Within mBEEF, Cd₅S₂Se₂Te₂Zn (No. 8) (remark: doubtful: it includes the strain energy of another functional's geometry) is found to have a ΔE_mix vs. Cm Cd₅ZnS₄Se₂ and Cm Cd₅ZnTe₄Se₂ of 25.85 meV per atom.